Lu2AgHg (space group No. 225) | Meep, on r2SCAN+rVV10 | wire-grid extinction ratio at 365 nm: 21.6 dB | wire-grid transmittance at 365 nm: 65 %
Y4ThN4 (space group I4/m) | r²SCAN | density: 6.94 g/cm³ | energy above competing phases: 112 meV/atom | cohesive energy: 6.25 eV/atom | states at Fermi level: 0.39 per eV per atom
Sc3HfN4 (space group No. 221), spin-orbit: if heavy | the Boltzmann equation for a metal (r2SCAN, scaled by Ziman's formula, with PBEsol's spin-orbit correction) | phonon-limited resistivity at 77 K by Ziman's formula: 0.61 μΩ cm
Sc2TiO5 (space group No. 63), temperature: 300 | HSE06 | lattice thermal conductivity in its best direction at 300 K by the Boltzmann equation in HSE06: 9.78 W/(m K) | mean lattice thermal conductivity with one isotope of each element at 300 K by the Boltzmann equation in HSE06: 9.42 W/(m K) | share of the heat-carrying phonons' scattering that is by four-phonon collisions at 300 K by the Boltzmann equation in HSE06: 7.1 % | free path beyond which half of the heat is carried at 300 K by the Boltzmann equation in HSE06: 40.4 nm | lattice thermal conductivity along a at 300 K by the Boltzmann equation in HSE06: 9.71 W/(m K) | lattice thermal conductivity along b at 300 K by the Boltzmann equation in HSE06: 8.73 W/(m K)
Ca2V3O8 (space group No. 12) | HSE06 (remark: without scattering by spins, k-mesh untested) | lattice thermal conductivity along a at 300 K by the Boltzmann equation in HSE06: 4.98 W/(m K) | lattice thermal conductivity along b at 300 K by the Boltzmann equation in HSE06: 4.72 W/(m K) | lattice thermal conductivity along c at 300 K by the Boltzmann equation in HSE06: 5.69 W/(m K) | mean lattice thermal conductivity with one isotope of each element at 300 K by the Boltzmann equation in HSE06: 5.13 W/(m K) | lattice thermal conductivity in its best direction at 300 K by the Boltzmann equation in HSE06: 5.71 W/(m K)
Pd4GeSb (space group No. 62) | r²SCAN | net magnetic moment: 0.00 μB per atom
RhSbS (space group No. 198) | HSE06 | computed band gap: 1.51 eV
zinc-blende GaAs | Boltzmann equation in r2SCAN+rVV10 | share of the lattice thermal conductivity that is tunnelling between modes at 300 K by the Boltzmann equation in r2SCAN: 0.32 % | ratio of the best direction's lattice thermal conductivity to the worst's at 300 K by the Boltzmann equation in r2SCAN: 1.00 | lattice thermal conductivity in r2SCAN with dispersion forces at 300 K in the worst direction: 45.97 W/(m K) | mean width of the phonons, as a share of their frequency, at 300 K by the Boltzmann equation in r2SCAN: 0.52 % | mean lattice thermal conductivity at 300 K by the Boltzmann equation in r2SCAN: 45.97 W/(m K) [lab value: thermal conductivity = 46 W/(m K) (typical value)]
Ba7SrTi8O24 (space group I4mm) | HSE06 | formation energy: -3.23 eV per atom
ScInSe2 (space group R-3m) | perturbation theory (r2SCAN) | electronic permittivity, as AMSET was given it: 10.8
Cu6Mn9O20 (space group P-1) | r2SCAN+U | shear modulus: 57 GPa | Young's modulus: 153 GPa
beta-WB, (111)-oriented surface | r²SCAN | work function: 4.78 eV